| Formula | Symmetry | Functional | Result |
|---|---|---|---|
| BaYAgO3 | P21/m | DFT (r2SCAN) | number of electrons in occupied 2p states per O atom 5.1; normalized first moment of the occupied O 2p projected density of states about the VBM -1.75 eV |
| AgMgNiCl6 | C2/c | r2SCAN+U | number of electrons in occupied 4d states per Ag atom 9.6; centre of gravity of the occupied Ag 4d states with respect to the Fermi energy -2.89 eV; number of electrons in occupied 3d states per Ni atom 8.3; centre of gravity of the occupied Ni 3d states with respect to the Fermi energy -3.34 eV; number of electrons in occupied 3p states per Cl atom 5.6; centre of gravity of the occupied Cl 3p states with respect to the Fermi energy -2.14 eV |
| Nb4GaAlC2 | P-6m2 | DFT (r2SCAN) | number of electrons in occupied 3p states per Al atom 2.1; centre of gravity of the occupied Al 3p states with respect to the Fermi energy -2.99 eV; number of electrons in occupied 2p states per C atom 3.1; centre of gravity of the occupied C 2p states with respect to the Fermi energy -4.73 eV |
| LaRu2SiP | No. 107 | DFT (r2SCAN) | number of electrons in occupied 5d states per La atom 2.1; centre of gravity of the occupied La 5d states with respect to the Fermi energy -3.02 eV; number of electrons in occupied 4f states per La atom 0.2; centre of gravity of the occupied La 4f states with respect to the Fermi energy -2.19 eV; number of electrons in occupied 4d states per Ru atom 7.5; centre of gravity of the occupied Ru 4d states with respect to the Fermi energy -2.88 eV |
| TlPb2YCl8 | No. 10 | r2SCAN+rVV10 | number of electrons in occupied 4d states per Y atom 1.6; number of electrons in occupied 3p states per Cl atom 5.5; normalized first moment of the occupied Cl 3p projected density of states about the VBM -2.12 eV |
| InGa3As4 | P-43m | r2SCAN+rVV10 | number of electrons in occupied 4s states per As atom 1.4; normalized first moment of the occupied As 4s projected density of states about the VBM -10.93 eV; number of electrons in occupied 4p states per As atom 3.7; normalized first moment of the occupied As 4p projected density of states about the VBM -2.96 eV |
| Cr3Co2Ga2 | R3m | DFT (r2SCAN) | number of electrons in occupied 4p states per Ga atom 2.5; centre of gravity of the occupied Ga 4p states with respect to the Fermi energy -3.80 eV |
| BaSrInGa | No. 38 | DFT (r2SCAN) | number of electrons in occupied 5p states per Ba atom 6.0; centre of gravity of the occupied Ba 5p states with respect to the Fermi energy -13.96 eV; number of electrons in occupied 5s states per In atom 1.4; centre of gravity of the occupied In 5s states with respect to the Fermi energy -5.13 eV; number of electrons in occupied 5p states per In atom 2.7; centre of gravity of the occupied In 5p states with respect to the Fermi energy -1.40 eV |
| Y4RuTe3 | No. 65 | r2SCAN+rVV10 | number of electrons in occupied 4d states per Y atom 2.0; centre of gravity of the occupied Y 4d states with respect to the Fermi energy -2.78 eV; number of electrons in occupied 4d states per Ru atom 7.6; centre of gravity of the occupied Ru 4d states with respect to the Fermi energy -1.92 eV; number of electrons in occupied 5s states per Te atom 1.7; centre of gravity of the occupied Te 5s states with respect to the Fermi energy -12.20 eV |
| CaB2Se6 | No. 64 | r2SCAN+rVV10 | number of electrons in occupied 2p states per B atom 2.4; number of electrons in occupied 4p states per Se atom 4.3; normalized first moment of the occupied Se 4p projected density of states about the VBM -3.19 eV |
| Fr4Cu3F10 | No. 12 | DFT (r2SCAN) | number of electrons in occupied 3d states per Cu atom 9.1; normalized first moment of the occupied Cu 3d projected density of states about the VBM -2.43 eV; number of electrons in occupied 2p states per F atom 5.8; normalized first moment of the occupied F 2p projected density of states about the VBM -4.06 eV |
| InGaTiF6 | No. 5 | r2SCAN+U | number of electrons in occupied 5s states per In atom 1.8; normalized first moment of the occupied In 5s projected density of states about the VBM -1.75 eV; number of electrons in occupied 5p states per In atom 0.4; normalized first moment of the occupied In 5p projected density of states about the VBM -3.49 eV; number of electrons in occupied 4s states per Ga atom 1.7; normalized first moment of the occupied Ga 4s projected density of states about the VBM -1.73 eV |